Computed values

PET-OMAD-S (machine-learned potential) predicts that 4H-ZnS in P63mc, No. 186 (relaxed from P63mc polymorph 2) has an energy relative to the P63mc (form 1) structure of 0.43 meV/atom.